Computed values

Li₃Ag₂Ge₃ [Pn3̄m] by r2SCAN => mean Bader charge (Li) 0.87 e, mean Bader charge (Ag) -0.47 e, mean Bader charge (Ge) -0.55 e
YNiRh₂B [P4/mmm] by r2SCAN => mean Bader charge (Y) 1.74 e, mean Bader charge (Ni) -0.19 e, mean Bader charge (Rh) -0.68 e, mean Bader charge (B) -0.19 e
Ra₄CmIr₃O₁₂ [C2/m] by r2SCAN => mean Bader charge (Ra) 1.66 e, mean Bader charge (Cm) 2.09 e, mean Bader charge (Ir) 1.72 e, mean Bader charge (O) -1.16 e
KAcSn₂Cl₈ [P1̄] by r²SCAN+rVV10 => mean Bader charge (K) 0.87 e, mean Bader charge (Ac) 2.28 e, mean Bader charge (Sn) 1.34 e, mean Bader charge (Cl) -0.73 e
Mg2Pd5ZnB2 [P4/mbm] by r2SCAN => mean Bader charge (Mg) 1.63 e, mean Bader charge (Pd) -0.69 e, mean Bader charge (Zn) 0.30 e, mean Bader charge (B) -0.06 e
Ni₁₅RhAl₄ [P4/mmm] by r2SCAN => mean Bader charge (Ni) -0.52 e, mean Bader charge (Rh) -0.29 e, mean Bader charge (Al) 2.04 e
MnPaGe₂O₈ [I4̄m2] by r²SCAN+U => mean Bader charge (Mn) 1.92 e, mean Bader charge (Pa) 3.12 e, mean Bader charge (Ge) 2.46 e, mean Bader charge (O) -1.25 e
FrZnAmTe3 [Cmcm] by r²SCAN+rVV10 => mean Bader charge (Fr) 0.79 e, mean Bader charge (Zn) 0.53 e, mean Bader charge (Am) 1.48 e, mean Bader charge (Te) -0.93 e
Ti₂VSb [Ama2] by r2SCAN => mean Bader charge (Ti) 0.78 e, mean Bader charge (V) 0.12 e, mean Bader charge (Sb) -1.67 e
Ca₆GaN₅ [P6₃/mcm] by r2SCAN => mean Bader charge (Ca) 1.42 e, mean Bader charge (Ga) 1.16 e, mean Bader charge (N) -1.94 e
Ca₂ScRh₅B₂ [P4/mbm] by r2SCAN => mean Bader charge (Ca) 1.32 e, mean Bader charge (Sc) 1.53 e, mean Bader charge (Rh) -0.81 e, mean Bader charge (B) -0.06 e
Y₃Zn₁₁ [Immm] by r2SCAN => mean Bader charge (Y) 1.63 e, mean Bader charge (Zn) -0.44 e
Mn₂NiP [I4̄] by r2SCAN => mean Bader charge (Mn) 0.74 e, mean Bader charge (Ni) -0.35 e, mean Bader charge (P) -1.12 e
ScVFe₄ [F4̄3m] by r2SCAN => mean Bader charge (Sc) 1.48 e, mean Bader charge (V) 0.72 e, mean Bader charge (Fe) -0.55 e
Ag₂MnCl₆ [R3̄] by r²SCAN+U+rVV10 => mean Bader charge (Ag) 0.67 e, mean Bader charge (Mn) 1.64 e, mean Bader charge (Cl) -0.50 e
ZrPt2Ag [I4/mmm] by r2SCAN => mean Bader charge (Zr) 1.87 e, mean Bader charge (Pt) -0.88 e, mean Bader charge (Ag) -0.11 e
K₆OCl₄ [R3̄c] by r²SCAN+rVV10 => mean Bader charge (K) 0.82 e, mean Bader charge (O) -1.50 e, mean Bader charge (Cl) -0.85 e
Bi₆ScNb₃O₁₈ [P1] by r2SCAN => mean Bader charge (Bi) 1.98 e, mean Bader charge (Sc) 2.11 e, mean Bader charge (Nb) 2.83 e, mean Bader charge (O) -1.25 e
CaNi₂Zn₉ [I4₁/amd] by r2SCAN => mean Bader charge (Ca) 1.41 e, mean Bader charge (Ni) -0.47 e, mean Bader charge (Zn) -0.05 e
Zr₄RhAl [I422] by r2SCAN => mean Bader charge (Zr) 0.76 e, mean Bader charge (Rh) -2.32 e, mean Bader charge (Al) -0.71 e
C₆H₁₆Cl₂N₂O₃ [P2₁] by r²SCAN+rVV10 => mean Bader charge (C) 0.40 e, mean Bader charge (H) 0.31 e, mean Bader charge (O) -1.19 e, mean Bader charge (N) -1.14 e, mean Bader charge (Cl) -0.75 e
V₅Ga₄ [P6₃/mcm] by r2SCAN => mean Bader charge (V) 0.72 e, mean Bader charge (Ga) -0.90 e
La₂RhCu₃Ge₄ [P4̄m2] by r2SCAN => mean Bader charge (La) 1.55 e, mean Bader charge (Rh) -0.77 e, mean Bader charge (Cu) -0.26 e, mean Bader charge (Ge) -0.39 e
TaZnGaAl [I4̄m2] by r2SCAN => mean Bader charge (Ta) -0.10 e, mean Bader charge (Zn) -0.27 e, mean Bader charge (Ga) -0.43 e, mean Bader charge (Al) 0.80 e